substitutional point defect In_N in an unsupported h-BN monolayer by rev-vdW-DF2 (remark: the conduction band edge is a weakly bound state; such values missed their lab check) → transition level ε(+1/0) measured down from the CBM 3.42 eV, transition level ε(0/−1) measured down from the CBM 0.35 eV
Sr-substituted polar orthorhombic ZrO2 with Sr on 3.12% of cation sites and 1.56% of the O sites vacant to compensate it, (111) film at +1% biaxial strain, one quasi-random Zr31SrO63 cell by r2SCAN+rVV10 → mean qB(Sr) 1.59 e, mean qB(Zr) 2.69 e, mean qB(O) -1.35 e
non-crystalline InGaZnO4 formed by cooling at 3 kelvin per picosecond, O atom (bonded to 1 In, 1 Ga and 2 Zn; 3.04 Å from the defect) at an O vacancy holding two H (charge 0; as two H on metals; the missing O was bonded to 2 In and 1 Zn; nearest metals In at 2.0 Å, In at 2.1 Å, Zn at 2.2 Å, Ga at 2.9 Å and Zn at 3.3 Å) by LAK on r2SCAN geometries (remark: such values missed their lab check; a learned potential made the glass) → ¹⁷O NMR quadrupolar coupling parameter C_Q 2.72 MHz
N on O's site in amorphous In-Ga-Zn oxide (In:Ga:Zn = 2:1:1), charge +1, as N bonded to an O, with O bonded to Ga at 1.83 Å, and N bonded to Zn at 1.88 Å, Ga at 1.91 Å, In at 2.23 Å by r²SCAN (remark: a learned potential made the glass) → d(O–N) 1.474 Å, highest harmonic vibrational frequency of the defect atoms (host fixed) 894 cm^-1, net charge on that O (Bader partitioning) -0.85 e, net charge on that N (Bader partitioning) -0.89 e
free-standing (100) slab of tetragonal (P42/nmc) ZrO2 with 8 cation layers, indexed on a 3.6 × 3.6 × 5.2 Å cell, with 1 × (O replaced by 2 F) on each face per 37 Å² cell by r2SCAN+rVV10 (remark: not checked against measurements; it may have no barrier to the lower form; only metastable) → mean bond distance for surface fluorine with 1 nearest-neighbour cation 1.91 Å, mean net atomic charge from Bader analysis for surface fluorine bound to 1 cation -0.70 e, mean cation–F bond length for 2-coordinate F at the surface 2.22 Å, average Bader charge of 2-fold coordinated surface F -0.79 e, mean cation–O bond length for 3-coordinate O at the surface 2.11 Å, average Bader charge of 3-fold coordinated surface O -1.30 e
GaN(0001) with 0.75 ML OH and 0.25 ML H2O together capping every top Ga atom, surface O atom (bonded to Ga, and to Si of the adsorbate; 0.1 Å above the adsorbate-free surface's top heavy atom) beside the adsorbed product of the step O-H* + SiMe3(NMe2) → O-SiMe3* + HNMe2, coverage 0.95 per nm² by HSE06 ΔSCF on r2SCAN+rVV10 geometries (remark: its lab check passed, but had no case like this; the slab has an unscreened polarization field; the surface is metastable, as it has a lower form; the slab's own field lowers the top's lines by roughly 0.2 eV against the substrate's; the product may have lower forms) → O 1s core-electron binding energy (CEBE) from the adsorbate-free substrate's vacuum level on a scale anchored to one measured line 535.26 eV
BH2 adsorbed on the (111) face of rhodium with an existing adlayer of 1.3 acac/nm², 1.57 nm² cell, acac: acetylacetonate by optB88-vdW//rev-vdW-DF2 (remark: the same calculation in rev-vdW-DF2 missed its lab check on clean surfaces; a bond is so stretched that an adsorbate may be little more than its pieces) → formation energy ΔEf with respect to gaseous BH3 and H2 -2.13 eV
TiCl adsorbed on the Al-terminated Al3Ti(110) surface by optB88-vdW//rev-vdW-DF2 (remark: the same calculation in rev-vdW-DF2 missed its lab check) → E_f [reference phases: Ti(s), HCl(g), H2(g)] -1.62 eV